With HSE06, we obtain for the point defect Ni(Ge) in rutile GeO2 (charge -1, spin 1/2, about D2h symmetry, nucleus: Ge with 6 O at 1.85 to 1.92 Å, 2.84 Å from the atom with the most spin, mean of 2 alike) (remark: the isotropic part lacks core polarization) a ⁷³Ge Fermi contact hyperfine interaction of -0.46 MHz and a ⁷³Ge dipolar hyperfine constant T (A∥ = a_iso + 2T) of -0.13 MHz.